Calculated properties

According to r2SCAN+rVV10 with HSE06 band edges, a ZnRh2O4(100)/SrHCl(001) junction has a valence-band edge of ZnRh2O4 above that of SrHCl of 0.341 eV and a conduction-band edge of ZnRh2O4 above that of SrHCl of -1.77 eV.

At the r2SCAN+rVV10 level, Re(0001)/PbF2(111) shows a shortest distance across the interface of 2.27 angstrom and an interfacial dipole shift of 1.05 eV.